Calculated properties

monoclinic ZrO2 (P2_1/c, No. 14), gold-for-zirconium substitution (Au(Zr)), net spin 1 μB at charge -2 and 0 μB at charge -3, in a metastable form at charge -3
functional: HSE
remark: such barriers missed their lab check, and real ones can be far lower
classical electron-capture energy barrier from the crossing of the configuration-coordinate curves, initial charge -2: 0.03 eV
Marcus barrier for electron capture in charge state -2: 0.01 eV

the aqueous oxidation of the Ge-H bond of GeH(SiH3)2-H (a cluster model of SiGe) by H2O2 with HF, 3 further explicit waters, etchant at 1 mol/L, its parts already together, one-step oxidation
functional: ωB97M-V/SMD//B3LYP-D4
remark: this method missed its lab check; probably too high, as this functional overestimates saddles with a long O-O bond
relative Gibbs energy of the TS referenced to separated reactants (Ge-O forms, H-O forms, Ge-H breaks, O-O breaks, H transfers, 25 °C): 148.4 kJ/mol

Hf0.5Zr0.5O2 (polar orthorhombic Pca2₁) doped with Pr on 12.5% of the cation sublattice and charge-balanced by vacancies on 3.12% of O sites, stress-free, one quasi-random Hf14Zr14Pr4O62 cell
functional: r2SCAN+rVV10
remark: not checked against measurements
mean optical dielectric constant: 4.78

amorphous InGaZnO4, H atom (of a hydroxyl; nearest O at 0.995 and 1.65 Å; its O has In at 2.10 Å (which has 6 O), In at 2.14 Å (5 O)) at interstitial H (charge +1; as a hydroxyl; nearest metals Zn at 2.6 Å, In at 2.6 Å, Ga at 2.6 Å, In at 2.7 Å and Zn at 2.8 Å)
functional: LAK on r2SCAN geometries
remark: such values missed their lab check, which had only other elements; a learned potential made the glass; includes a lasting rearrangement of the glass
²H C_Q: 0.198 MHz
η_Q: 0.11

α-quartz SiO2 (P3221), interstitial F, net spin 0 μB at charge +1 and 1 μB at charge 0, in a metastable form at charge 0
functional: HSE
remark: the same atoms are lower as another defect; a lower electronic state was found; such values missed their lab check
emission FWHM at 0 K for electron capture in charge state +1: 1.57 eV

the aqueous conversion of [Hg(SO4)(OH)(H2O)2]⁻ (distorted seesaw, singlet, ligand bound by 1 sulfuryl O) to [Hg(SO4)(OH)(H2O)]⁻ (T-shaped, singlet, ligand bound by 1 sulfuryl O), balanced by liquid water; ligand, in any protonation state: sulfate
functional: LC-ωPBE-D3(BJ)/SMD//B3LYP-D4 with no outer waters
remark: not checked against measurements
ΔG° at 25 °C: -6.9 kJ/mol

GaN, tin-for-gallium substitution neighboring a manganese-for-gallium substitution (Sn(Ga)–Mn(Ga)), net spin 3 μB at charge +2 and 4 μB at charge +1
functional: HISS
remark: the pair isn't bound at some charges; such values missed their lab check
structural relaxation energy of the q = +2 state from the atomic positions of the q = +1 state: 0.59 eV
S_HR in charge state +2, from the geometry of charge state +1: 11
effective vibrational energy ħΩ of the charge +2 state along the +2/+1 configuration coordinate: 45 meV
structural relaxation energy of the q = +1 state from the atomic positions of the q = +2 state: 0.75 eV
S_HR in charge state +1, from the geometry of charge state +2: 14
effective vibrational energy ħΩ of the charge +1 state along the +2/+1 configuration coordinate: 49 meV

unsupported 6-cation-layer (010) slab cleaved from ferroelectric o-HfO2 (Pca21), polar axis c, with 1 × (O replaced by 2 F) on each face per 26 Å² cell
functional: PBEsol on r2SCAN+rVV10 geometries
remark: not checked against measurements; the bare film is only metastable
total-energy change per oxygen atom of the bare film replaced by 2 F, with uptake of HF and release of H2O (exothermic if negative): -2.431 eV

hydroxylated (111) surface of bixbyite Y2O3 with 3.1 bridging OH groups per nm², following adsorption of 4.1 HCl per nm², removal of one surface atom as H2O(g), 1.94 nm² cell
functional: r2SCAN+rVV10
remark: not checked against measurements; a rebuilt layer, which a real surface needn't reach; an upper bound
E_rem, lowest value among the sites found, any ligands sourced from the surface: 0.63 eV

C at the Σ5 (310)[001] symmetric tilt boundary in body-centred cubic W, interstitial, 3.15 solute atoms per nm²
functional: r2SCAN + Landauer transport
remark: this method missed its lab check on pure metals' clean boundaries; the solute changed the boundary's structure; may not be converged
RA_doped − RA_clean: 0.46 fΩ m²
specific resistance: 1.59 fΩ m²
average reflection probability R: 58.0 %
area-normalized Landauer conductance: 0.3652 ×10¹⁵ S/m²

ordered Hf0.5Zr0.5O2 (Pc, No. 7), nitrogen-for-oxygen substitution (N(O)), on the O site with 2 Hf + 1 Zr neighbours at a mean 2.11 Å, net spin 1 μB at charge +2 and 0 μB at charge +1, in a metastable form at charge +1
functional: DD-r2SCAN
(+1/+2) CTL above the VBM: 2.57 eV
(+1/+2) CTL below the CBM: 3.76 eV

rutile SnO2 (P4_2/mnm, No. 136), yttrium-for-tin substitution (Y(Sn)), charge 0, spin 1/2, about Cs symmetry, nucleus: Sn with 6 O at 1.99 to 2.15 Å, 2.15 Å from the atom with the most spin
functional: HSE
remark: the isotropic part lacks core polarization
smallest-magnitude ¹¹⁹Sn A-tensor principal component: 96.3 MHz
principal ¹¹⁹Sn hyperfine coupling constant of intermediate magnitude: 104 MHz
largest-magnitude ¹¹⁹Sn A-tensor principal component: 116 MHz